At the r2SCAN+D3(BJ) level, Zr2Sn2S5Se3 [P3m1] shows a volume of 23.9 Å³ per atom.